{"formula": "AgScLa", "sg": "P4/nmm", "xc": "r²SCAN", "remark": "metallic, and in good metals electrons carry most of the heat", "bulk-to-shear modulus ratio": 3.29, "longitudinal wave speed cL [km s⁻¹]": 3.65, "transverse elastic wave velocity vt [km s⁻¹]": 1.70, "average elastic wave velocity vm [km s⁻¹]": 1.91, "Debye temperature [K]": 189, "amorphous limit of the lattice thermal conductivity [W/mK]": 0.43}
{"formula": "Cu2Zr3Si4", "sg": "C2/m", "xc": "r²SCAN", "remark": "metallic, and in good metals electrons carry most of the heat", "bulk-to-shear modulus ratio": 1.77, "longitudinal wave speed cL [km s⁻¹]": 6.62, "transverse elastic wave velocity vt [km s⁻¹]": 3.76, "average elastic wave velocity vm [km s⁻¹]": 4.18, "Debye temperature [K]": 497, "amorphous limit of the lattice thermal conductivity [W/mK]": 1.3}
{"formula": "ZnAg2Sr5", "sg": "I4/mcm", "xc": "r²SCAN", "remark": "metallic, and in good metals electrons carry most of the heat", "bulk-to-shear modulus ratio": 2.04, "longitudinal wave speed cL [km s⁻¹]": 3.03, "transverse elastic wave velocity vt [km s⁻¹]": 1.65, "average elastic wave velocity vm [km s⁻¹]": 1.84, "Debye temperature [K]": 166, "amorphous limit of the lattice thermal conductivity [W/mK]": 0.32}
{"formula": "Zn4PdLa", "sg": "Pmma", "xc": "r²SCAN", "remark": "metallic, and in good metals electrons carry most of the heat", "bulk-to-shear modulus ratio": 4.30, "longitudinal wave speed cL [km s⁻¹]": 3.68, "transverse elastic wave velocity vt [km s⁻¹]": 1.55, "average elastic wave velocity vm [km s⁻¹]": 1.75, "Debye temperature [K]": 196, "amorphous limit of the lattice thermal conductivity [W/mK]": 0.53}
{"formula": "Al18V2Mg3", "sg": "Fd-3m", "xc": "r²SCAN", "remark": "metallic, and in good metals electrons carry most of the heat", "bulk-to-shear modulus ratio": 1.50, "longitudinal wave speed cL [km s⁻¹]": 7.83, "transverse elastic wave velocity vt [km s⁻¹]": 4.65, "average elastic wave velocity vm [km s⁻¹]": 5.15, "Debye temperature [K]": 602, "amorphous limit of the lattice thermal conductivity [W/mK]": 1.5}
{"formula": "Ba2B6O13H4", "sg": "P21", "xc": "r²SCAN", "bulk-to-shear modulus ratio": 1.58, "longitudinal wave speed cL [km s⁻¹]": 5.78, "transverse elastic wave velocity vt [km s⁻¹]": 3.39, "average elastic wave velocity vm [km s⁻¹]": 3.76, "Debye temperature [K]": 520, "amorphous limit of the lattice thermal conductivity [W/mK]": 1.5}
{"formula": "Y3SbAs2", "sg": "P-3m1", "xc": "r2SCAN+rVV10", "remark": "metallic, and in good metals electrons carry most of the heat", "bulk-to-shear modulus ratio": 1.52, "longitudinal wave speed cL [km s⁻¹]": 5.03, "transverse elastic wave velocity vt [km s⁻¹]": 2.98, "average elastic wave velocity vm [km s⁻¹]": 3.30, "Debye temperature [K]": 331, "amorphous limit of the lattice thermal conductivity [W/mK]": 0.70}
{"formula": "Al12IrY4", "sg": "Im-3m", "xc": "r²SCAN", "remark": "metallic, and in good metals electrons carry most of the heat", "bulk-to-shear modulus ratio": 1.29, "longitudinal wave speed cL [km s⁻¹]": 6.43, "transverse elastic wave velocity vt [km s⁻¹]": 3.97, "average elastic wave velocity vm [km s⁻¹]": 4.38, "Debye temperature [K]": 490, "amorphous limit of the lattice thermal conductivity [W/mK]": 1.1}